InGa2N3 (space group No. 44) | r2SCAN+rVV10 | calculated band gap 0.88 eV
ZrSeTe, 2D form, bilayer, parallel stacking, Te over Se | HSEsol (remark: doubtful) | ionization potential 5.71 eV
DyLuIr6B4 (space group No. 191), superlattice period 1 + 1 | PET-OMat-S (machine-learned potential) | volume 13.5 Å³/atom
CuAu-ordered InGaSb2 | PET-OMat-S (machine-learned potential) | formation energy -0.11 eV/atom
Li4Hf2TaV (space group Pmm2), 1 + 1 superlattice | PBEsol | formation energy 0.40 eV/atom
HfTe2, 2D form, bilayer, 0° twist, Te atop Te | LDA | density of states within about 0.2 eV of the Fermi level 0.274 states/eV per atom
Ga2SeS, 2D form, two monolayers stacked with a 180° twist, sulfur above gallium | r2SCAN+rVV10 | calculated smallest direct gap 2.184 eV
Ti2Sn (space group No. 194) | RPBE | density of states within about 0.4 eV of the Fermi level 0.875 states/eV per atom
In2SeS, 2D form | HSE06@PBE | calculated band gap 2.45 eV
SrTiO3 (space group No. 99) | PBE | electron effective mass 0.61 m_e [observed: SrTiO3 (phase not stated): electron mass = 4.9 m_e (5.3e+20 carriers per cm³, 4.2 K, density-of-states, all ellipsoids, n-type hydrogen-reduced, magnetic susceptibility)]
C, sheet, two layers, parallel, C over a hollow | SCC-DFTB+LJ (tight binding) (remark: doubtful: it includes the strain energy of another functional's geometry) | binding energy of the two layers 0.465 J/m²
MnFeCo4Ni2 (space group No. 156), superlattice period 2 + 2 | r²SCAN | magnetic moment 1.80 μB/atom
Cd4Zn2Se3S3 (space group No. 7), superlattice period 2 + 2 | revPBE+D3(BJ) (remark: doubtful: it includes the strain energy of another functional's geometry) | formation energy -0.61 eV/atom
SnBiSbTe4, 2D form, bilayer, parallel stacking, Te above subsurface Te | rev-vdW-DF2 (remark: doubtful) | electron affinity 4.53 eV
BiSbSe2Te, sheet | MACE-MPA-0+D3(BJ) (machine-learned potential) | formation energy -0.22 eV/atom
SiGe (space group No. 57), superlattice period 2 + 2 | GFN1-xTB (tight binding) | volume 23.1 Å³/atom
BiSbSeTe2, 2D form, two monolayers stacked with a 180° twist, tellurium above tellurium | LDA (remark: doubtful) | electron affinity 5.25 eV
Hg2Zn2TeSSe2 (space group R3m), 1 + 1 superlattice | SevenNet-l3i5 (machine-learned potential) | formation energy -0.38 eV/atom
Ti4GaSn (space group P-6m2), 1 + 1 superlattice | r²SCAN | density of states within about 0.4 eV of the Fermi level 0.787 states/eV per atom
NbWCN (space group Pmm2) | PBEsol | formation energy -0.77 eV/atom
LaYCF (space group No. 166), superlattice period 2 + 2 | optB88-vdW | density of states within about 0.4 eV of the Fermi level 0.340 states/eV per atom
IrCo2Pt (space group No. 12) | SevenNet-0 (machine-learned potential) | volume 13.3 Å³/atom
AlGaPSb (space group No. 6), superlattice period 2 + 2 | PW91 | calculated band gap 0.00 eV
CoPd (space group No. 166), superlattice period 1 + 1 | r²SCAN | volume 13.1 Å³/atom